First-principles data

At the a study of an altermagnet's splitting in HSE06 (with PBEsol's k-mesh correction) level, tetragonal Mn2SnS4 (I-42m) shows a mean AM spin splitting at the HSE06 level of 0.042 eV.